DFT results

a shorted capacitor of polar (Pca21) Hf0.5Zr0.5O2 (111) between Ru(0001) electrodes, 6 cation planes thick, ordered alloy, hcp Ru strained to fit the film, abrupt single-domain model, polarization counted from cubic fluorite, with 1/2 O removed and 1/2 F added for each outermost cation at its top interface, polarized away from the top interface by RPBE on r2SCAN+rVV10 geometries (remark: not checked against measurements; includes any change in the interface's reconstruction) => energy change from the stoichiometric interface (relative to O2 and F2 at 0 K, uncorrected) 0.00 eV per O replaced